lanthanum manganese boride LaMn2B6 (space group Immm), (301) face
functional: r²SCAN
workfunction: 3.63 eV